Computed values

[DD-PBE0 on HSE06 geometries] Si, Fe_Si center, charge +1, spin 3/2, about Cs symmetry, nucleus: Si with 4 Si at 2.32 to 2.36 Å, 3.95 Å from the atom with the most spin, mean of 2 alike (remark: not fully relaxed; may be spin-contaminated; not a gapped ground state in this method; sensitive to the k-mesh; the isotropic part lacks core polarization): Si-29 contact hyperfine constant = -3.37 MHz, anisotropic ²⁹Si hyperfine constant b (A∥ = a + 2b) = -0.76 MHz